protolysis reaction RhCl3(g) + CH3C(O)OH(g) → Rh(CH3C(O)O)Cl2(g) + HCl(g) by ωB97X-D3(BJ) => Rh-O distance (new bond, first product) 2.06 angstrom, MBO(Rh–O) for the new bond in the first product 1.04, Hirshfeld charge of Rh in the first product 0.54 e, d(H–Cl) of the new bond in the second product 1.28 angstrom, H–Cl Mayer bond order in the second product (new bond) 0.99